With PBEsol on HSE06 geometries, we obtain for the N–Al complex (NO–AlHf) in ordered Hf$_{0.5}$Zr$_{0.5}$O$_2$ (No. 7) (polar orthorhombic phase, Hf and Zr in alternate (001) planes, charge +1, spin 1/2, on the O site with 2 Hf and 1 Zr at a mean 2.11 Å, about C1 symmetry, nucleus: Zr with 6 O at 2.03 to 2.22 Å and 1 N at 2.36 Å, 2.36 Å from the atom with the most spin) (remark: the isotropic part lacks core polarization) an axial ⁹¹Zr hyperfine coupling b (A∥ = a + 2b) of 0.36 MHz.
With DFT-HSE06, we obtain for Ta on Zr's site next to a vacancy of O in monoclinic ZrO2 (P21/c) (charge 0, spin 1/2, on the O site with 4 Zr at a mean 2.21 Å, about C1 symmetry, nucleus: Zr with 7 O at 2.05 to 2.27 Å, 3.42 Å from the atom with the most spin) (remark: hardly checked against measurements for such a metal; the isotropic part lacks core polarization) an axial ⁹¹Zr hyperfine coupling b (A∥ = a + 2b) of 0.39 MHz.